First-principles data

[LDA on r²SCAN+rVV10 geometries] free-standing (-111) slab of monoclinic (P21/c) ZrO2 with 6 cation layers, dysprosium doping in the second cation plane, 2 Dy in place of Zr plus 1 O vacancy per 44 Å², bare surfaces (remark: the same calculation in r2SCAN+rVV10 missed its lab check; includes a move of the O vacancy to the surface): Dy segregation energy relative to the film centre, negative when favourable = -0.613 eV per Dy